DFT-LDA run on WTi2Si2, thin (101)-oriented layer, thickness ≈ 11 Å, indices referred to the ordered cell, Nb substituted for the outermost Ti finished: density of states within about 0.2 eV of the Fermi energy = 0.530 states/eV per atom
DFT (PBEsol) run on In2TeMoO8 (space group Cmmm), (010) surface, 3.5 Å film finished: specific surface energy = 0.68 J m⁻²
HSE06 hybrid DFT run on MnNb2Ta2 (space group I4/mmm), (110) surface, d_slab = 8.9 Å finished: calculated band gap E_g = 0.00 eV
HSE12 run on ZrHf3C3N (space group Cm) finished: density of states within about 0.4 eV of the Fermi energy = 0.120 states/eV per atom
DFT (PBEsol) run on RhScLi2O4 (space group P2/m), lithium-site cobalt (Co_Li) (site 2 of 2), 1-in-8 replacement finished: a-axis lattice constant = 4.966 Å, lattice constant b = 3.096 Å, cell parameter along the c axis = 5.244 Å, avg. dopant–NN distance (6 neighbors) = 2.140 Å, relative change in volume per atom = 0.663 %
DFT (PBEsol) run on Ba4TeI4 (space group C2/m), (010) surface, d_slab = 9.7 Å finished: density of states within about 0.2 eV of the Fermi energy = 0.636 states/eV per atom
r2SCAN meta-GGA run on Sn3Ge4C (space group P3m1), (11-20) surface, d_slab = 6.1 Å finished: mean NN distance = 2.333 Å, film thickness (nucleus to nucleus) = 5.140 Å, minimum nearest-neighbour distance = 1.444 Å
DFT (PBEsol) run on MgAu2Sn (space group Fm-3m), (110) surface, 7.1 Å film finished: work function = 4.38 eV
HSE06 hybrid DFT run on Al5Mo (space group R-3c) finished: density of states within about 0.4 eV of the Fermi energy = 0.213 states/eV per atom
DFT (PBEsol) run on PdSrF6 (space group R-3m) finished: Voigt–Reuss–Hill shear modulus = 19.27 GPa, VRH-averaged elastic modulus E = 52.14 GPa, second-order elastic constant C11 = 68.15 GPa, second-order elastic constant C12 = 50.37 GPa, second-order elastic constant C13 = 42.45 GPa
HSE06 hybrid DFT run on CoRhZr2 (space group Cmcm) finished: density of states within about 0.4 eV of the Fermi energy = 0.365 states/eV per atom
DFT (PBEsol) run on ZnCaO2 (space group Pnma), (001) surface, d_slab = 5.3 Å finished: specific surface energy = 0.94 J m⁻²
r2SCAN meta-GGA run on NpPd2Si2 (space group I4/mmm), Ge substituting for Si, 1 in 10 (remark: not the ground state; doubtful: it includes the strain energy of another functional's geometry) finished: energy of substitution = 0.32 eV
optB88-vdW run on AlSr, thin (11-20)-oriented layer, thickness of about 9 Å, with substitution of the outermost Al by Ga finished: work function = 3.24 eV
r2SCAN meta-GGA run on ordered Sr1.5Ca0.5Zn, thin (110)-oriented layer, thickness of about 8 Å, with substitution of the outermost Ca by Ba finished: density of states within about 0.2 eV of the Fermi energy = 1.024 states/eV per atom
DFT (PBEsol) run on ScIrPtZn (space group F-43m) finished: density of states within about 0.4 eV of the Fermi energy = 0.352 states/eV per atom
MACE-MPA-0 (machine-learned potential) run on Al5GaCo6 (space group Cmmm) finished: B_0 = 189 GPa
MACE-MPA-0 (machine-learned potential) run on ordered Zr0.5Ti1.5N (space group Amm2) finished: B_0 = 189 GPa
r2SCAN meta-GGA run on Y3Ca, thin (0001)-oriented layer, ~11 Å slab cut parallel to {0001} of the hexagonal parent structure, with La occupying the outermost Ca sites finished: density of states within about 0.2 eV of the Fermi energy = 1.706 states/eV per atom
PET-OMat-S (machine-learned potential) run on Ni2UP2 (space group I4/mmm), neutral phosphorus-on-nickel antisite defect (P_Ni), 25 atoms per supercell, pure elements as reference finished: formation enthalpy = 1.92 eV
r2SCAN meta-GGA run on As2Se3 (space group C2/m), arsenic-site copper (Cu_As) (6-fold site), 1-in-12 replacement (remark: doubtful: it includes the strain energy of another functional's geometry) finished: energy of substitution = 0.72 eV
HSE06 hybrid DFT run on CaMn2NAs (space group Cmcm), neutral B interstitial, 30-atom cell finished: calculated widest gap in the density of states around E_F = 0.602 eV, calculated electronic gap between occupied and empty levels = 0.602 eV, net spin magnetic moment per cell = 1 μ_B, highest spin magnetic moment among all atomic sites = 3.629 μ_B
DFT (PBEsol) run on CdHg4As2I4 (space group P21), neutral Hg-on-Cd antisite, 44-atom cell, from the pure elements finished: formation enthalpy = 0.77 eV
DFT-LDA run on ordered AlP0.5As0.5 (space group P1), neutral hydrogen interstitial defect (H_i), 32 atoms per supercell, pure elements as reference (remark: doubtful: it includes the strain energy of another functional's geometry) finished: formation enthalpy = 1.78 eV
HSE06 hybrid DFT run on Ir5Mg2B2Ge (space group P4/mbm), germanium-site gallium (Ga_Ge), 1-in-4 replacement finished: density of states within about 0.4 eV of the Fermi energy = 0.122 states/eV per atom
r2SCAN+rVV10 run on RhRuZrMg (space group P4mm), magnesium-site tin (Sn_Mg), 1-in-8 replacement (remark: doubtful: it includes the strain energy of another functional's geometry) finished: energy of substitution = -1.06 eV
MACE-MPA-0 (machine-learned potential) run on Ga4AlP3As2 (space group R3m) finished: formation enthalpy = -0.43 eV atom⁻¹
HSE06 hybrid DFT run on VSi2O6 (space group C2/c), (001) surface, d_slab = 10.0 Å (remark: doubtful: the run may have ended in a false, metastable or unconverged electronic or spin state) finished: calculated band gap E_g = 0.00 eV
GFN1-xTB (tight binding) run on ordered Sn0.0625Si0.9375 (space group P3m1) finished: density of states within about 0.4 eV of the Fermi energy = 0.131 states/eV per atom
DFT (PBEsol) run on ZnAg2F5 (space group Cc), zinc-site mercury (Hg_Zn), 1-in-4 replacement (remark: doubtful: the average over energy may be far from the value at the Fermi level itself, and can even change the other way) finished: density of states within about 0.4 eV of the Fermi energy = 0.449 states/eV per atom
DFT (PBEsol) run on AlPd6Hf (space group P4/mmm), neutral aluminum vacancy (V_Al), 32 atoms per supercell, pure elements as reference finished: formation enthalpy = 4.12 eV
r2SCAN+rVV10+SOC run on K2RbI3 (space group Immm), (100) surface, d_slab = 10.0 Å (remark: doubtful: it includes the strain energy of another functional's geometry) finished: specific surface energy = 0.25 J m⁻²